Simulation summary

Formula  Space group  Theory  Result
Zr2Pt2Zn15  R-3m  r2SCAN  resistivity times mean free path along worst axis 24.4 ×10⁻¹⁶ Ω m²
Y2MgTe3  R-3c  r²SCAN+rVV10  absorption of a small sphere in water (400 to 700 nm) 12 μm²/μm³; absorption of a small sphere in water (700 to 1350 nm) 14 μm²/μm³
Sc3GaC  Pm-3m  r2SCAN  bulk modulus 108 GPa
Ta4Rh5  I4/mmm  r2SCAN  electrons per atom (filled shells, Ta 5d) 3.8; band centre from the Fermi level (filled shells, Ta 5d) -3.13 eV; electrons per atom (filled shells, Rh 4d) 8.2; band centre from the Fermi level (filled shells, Rh 4d) -3.52 eV
SbTeSe3  P2_1/m  r²SCAN+rVV10  colour CIELAB (L*) 71; colour CIELAB (a*) 0.00; colour CIELAB (b*) -6; colour CIELAB (C*) 6
ZrSiP2  Pm  r2SCAN  wavelength (dip in reflectance) 620 nm; reflectance (dip in reflectance) 45 %
Sc3TaCo4  Pmmm  r2SCAN  mean Bader basin volume (Sc) 10.6 Å³; mean Bader basin volume (Ta) 15.4 Å³; mean Bader basin volume (Co) 18.6 Å³
MgTi2O4  I41/a  r²SCAN+U  Neel temperature 30 K; mean field temperature 67 K; Curie Weiss temperature -16 K; magnon bandwidth 48 meV; fastest magnon speed 8.6 km/s; slowest magnon speed 6.9 km/s